DFT results

crystal	symmetry	system	functional	Bader charge on Rh for defect charge state q = +2 [e]	Bader charge on Rh for defect charge state q = +1 [e]	Bader charge on Rh for defect charge state q = -1 [e]
Al₃GaP₄	P-43m, #215	rhodium atom occupying an aluminum lattice site, ordered alloy	r²SCAN	0.03	0.04	0.06